First-principles data

Formula	Case	Functional	Remark	Flat-lying to heaped or upright conversion energy [eV]
a 2-atom Mn cluster on TiN(111), with a full layer of O in the places of the next N	unreacted with the surface	RPBE	the same calculation in r2SCAN+rVV10 missed its lab check; an idealized termination	0.54
cluster of 6 Pt atoms on the clean rutile TiO2(110) surface	unreacted with the surface	rev-vdW-DF2	the same calculation in r2SCAN+rVV10 missed its lab check; depends on the slab's thickness	-0.03
Zn_3 on Si(100)-(2×1) fully terminated by H at one H per dimer atom	unreacted with the surface	r2SCAN+rVV10	this method missed its lab check	-0.08
a 3-atom Sn cluster on θ-TaN(0001), with a full layer of NH in the places of the next N	unreacted with the surface	RPBE	the same calculation in r2SCAN+rVV10 missed its lab check; an idealized termination	-0.17
adsorbed tin cluster of 3 atoms on single-layer WS2	unreacted with the surface	PBEsol	the same calculation in r2SCAN+rVV10 missed its lab check	0.18
supported Mg_2 cluster on NH2- and NH-covered β-Si3N4(10-10) (4.5 and 4.5 per nm², respectively)	unreacted with the surface	rev-vdW-DF2	the same calculation in r2SCAN+rVV10 missed its lab check	-0.07
a 3-atom Zn cluster on monolayer h-BN	unreacted with the surface	PBEsol	the same calculation in r2SCAN+rVV10 missed its lab check	0.08
Mg_3 on the (101) surface of α-cristobalite SiO2 bearing 4.9 F atoms per nm²	unreacted with the surface	PBEsol	the same calculation in r2SCAN+rVV10 missed its lab check; the flat form isn't level	0.06
supported 6-atom Au cluster on hydroxylated m-HfO2(-111) bearing 2.3 terminal and 2.3 bridging OH groups per square nanometre	unreacted with the surface	r2SCAN+rVV10	this method missed its lab check; rests on an intact structure that is metastable against reacting with the surface; the flat form isn't level	0.13
4-atom Sn cluster on the bare GaAs(110) surface	unreacted with the surface	r2SCAN+rVV10 in VASP	this method missed its lab check; the flat form isn't level	0.10
a 4-atom Mg cluster on Ti(0001)	unreacted with the surface	r2SCAN+rVV10	this method missed its lab check; a larger cell may hold a lower, longer shape; the slab's magnetism may be an artefact; the heaped form may be barely stable, or a saddle	1.29
Bi ad-cluster of 6 atoms on a freestanding MoS2 sheet one layer thick, lacking one in 16 of its top S atoms	unreacted with the surface	rev-vdW-DF2	the same calculation in r2SCAN+rVV10 missed its lab check; only one of the forms has an atom in the vacancy; the flat form isn't level	-3.06
Mg_2 on clean W-terminated WC(0001)	unreacted with the surface	RPBE	the same calculation in r2SCAN+rVV10 missed its lab check; the heaped form may be barely stable, or a saddle	1.13
cluster of 5 Fe atoms on Rh(111)	unreacted with the surface	RPBE	the same calculation in r2SCAN+rVV10 missed its lab check; its magnetic state differs between methods	0.69
ZnO(10-10)-supported Bi_4 (clean surface, wurtzite phase)	unreacted with the surface	r2SCAN+rVV10	this method missed its lab check	0.15
adsorbed indium cluster of 3 atoms on single-layer MoSe2	unreacted with the surface	r2SCAN+rVV10	this method missed its lab check	0.40
3-atom Re cluster on the bare GaN(10-10) surface	unreacted with the surface	rev-vdW-DF2	the same calculation in r2SCAN+rVV10 missed its lab check	0.29
Zn_5/4H-SiC(0001) with each topmost Si atom capped by one H	unreacted with the surface	rev-vdW-DF2	the same calculation in r2SCAN+rVV10 missed its lab check; a larger cell may hold a lower, longer shape	-0.19
W3 cluster adsorbed on the clean (-111) surface of monoclinic ZrO2	unreacted with the surface	r2SCAN+rVV10	this method missed its lab check; rests on an intact structure that is metastable against reacting with the surface	0.52
a 4-atom Bi cluster on bare InP(110)	unreacted with the surface	rev-vdW-DF2	the same calculation in r2SCAN+rVV10 missed its lab check	0.46
6-atom In cluster on the clean TiSi2 (C54) (001) surface	unreacted with the surface	RPBE	the same calculation in r2SCAN+rVV10 missed its lab check; the thin slab distorts; the surface is metastable, as it has a lower form	-0.05
Ag_3/CoSi2(111) (bare, Si-Co-Si-terminated)	unreacted with the surface	r2SCAN+rVV10	this method missed its lab check	1.29
a 5-atom Pd cluster on monolayer 1T-HfS2	unreacted with the surface	PBEsol	the same calculation in r2SCAN+rVV10 missed its lab check	1.44